DFT results

## TaCr4C5 [R-3m], no spin
BLYP results
remark: doubtful: it includes the strain energy of another functional's geometry
energy relative to the ferromagnetic start: 26.25 meV per Cr atom

## spinel CdCr2O4 [Fd-3m], no spin
DFT-LDA results
remark: doubtful: it includes the strain energy of another functional's geometry
energy relative to the ferromagnetic start: 960.7 meV per Cr atom

## KNaCr2Se4 [C2/m], no spin
SCAN results
energy relative to the ferromagnetic start: 2082 meV per Cr atom

## spinel CdCr2S4, non-spin-polarized
DFT (PBEsol) results
remark: doubtful: it includes the strain energy of another functional's geometry
energy relative to the ferromagnetic start: 1154 meV per Cr atom